Computed values

monoclinic MgGaAlSe2Te2 (C2, #5) was studied in r²SCAN, where its static permittivity equals 9. triclinic ordered Al1.5In0.5SSe2 (P1, #1) was studied in GGA-PBEsol, where its static permittivity equals 12. Within GGA-PBEsol, trigonal In2Ga3AlN6 (P3m1, #156) (remark: doubtful) is found to have a static permittivity of 11. tetragonal CaBeF4 (I4_1/a, #88) ([110], [001] shear strain component = +1.8%) was studied in GGA-PBEsol, where its static permittivity equals 8. Within r²SCAN, Ba2LuSbO6 (Fm-3m) is found to have a static permittivity of 20. rhombohedral ordered In0.4Al0.6N (R3m, #160) (-1% (0001) biaxial strain) was studied in GGA-PBEsol (remark: doubtful), where its static permittivity equals 10. tetragonal KNaLiVS4 (I-4, #82) (with the lattice vectors of KNaLiVSe4) was studied in GGA-PBEsol, where its static permittivity equals 14. Within GGA-PBEsol, rhombohedral BaGeO3 (R-3, #148) (+1% (11-20) biaxial strain) is found to have a static permittivity of 16. tetragonal ordered LiI0.5Br0.5 (I-42d, #122) was studied in r²SCAN+D3(BJ)-ATM, where its static permittivity equals 5. Within r²SCAN, Be4Si3CN8 (C2) (-3.6% uniaxial strain along [001], other dimensions held) is found to have a static permittivity of 8. Within r²SCAN, tetragonal ordered Ca0.25Sr0.75S (P4/mmm, #123) (-1.5% (100) biaxial strain) is found to have a static permittivity of 11. TeO3 (R-3c) (+3% uniaxial strain along [0001], other dimensions held) was studied in GGA-PBEsol (remark: doubtful), where its static permittivity equals 16. monoclinic ordered Ba2Se0.5S2.5 (Cm, #8) was studied in r²SCAN+D3(BJ)-ATM, where its static permittivity equals 17. Within GGA-PBEsol, monoclinic CsBeBr3 (C2/m, #12) is found to have a static permittivity of 6. Within GGA-PBEsol, rhombohedral SrLa2SnO6 (R3, #146) is found to have a static permittivity of 18. Within GGA-PBEsol, orthorhombic ordered Cs0.75Rb0.25Br (Cmmm, #65) is found to have a static permittivity of 6.